DFT results

## AlInTe3 quintuple layer of α-In2Se3 type (Te-In-Te-Al-Te from the top), coherent P reversal, clamped lattice, initial state: fourfold metal bottom, sixfold top, s = path length in all-atom coordinates, polar form = fourfold metal below
r²SCAN+rVV10 results
remark: not checked against measurements
electrostatic potential jump across the slab at s = 0.36 Å, top minus bottom vacuum: -1.10 V
electrostatic potential jump across the slab at s = 0.82 Å, top minus bottom vacuum: -0.97 V
electrostatic potential jump across the slab at s = 1.31 Å, top minus bottom vacuum: -0.80 V
electrostatic potential jump across the slab at s = 1.71 Å, top minus bottom vacuum: -0.61 V
electrostatic potential jump across the slab at s = 2.19 Å, top minus bottom vacuum: -0.35 V
electrostatic potential jump across the slab at s = 2.62 Å, top minus bottom vacuum: -0.12 V